First-principles data

Q: What does DFT-PBEsol give for Sn at the Σ5 (210)[001] symmetric tilt grain boundary in bcc Mo (segregant areal density 1.13 nm^-2) (remark: the same calculation in r2SCAN missed its lab check)?
A: The minimum segregation energy over all sites, relative to the most stable bulk Mo site (negative if bound) is -0.86 eV.